Calculated properties

| compound | space group | method | remark | enthalpy of formation [eV atom⁻¹] |
|---|---|---|---|---|
| Al<sub>2</sub>CrFe<sub>2</sub>Re<sub>3</sub> | Fmmm, no. 69 | AM05 | doubtful: it includes the strain energy of another functional's geometry | 0.0 |
| C<sub>3</sub>Hf<sub>2</sub>Nb<sub>3</sub>Ti | R3, no. 146 | MACE-MPA-0 (machine-learned potential) | - | -0.6 |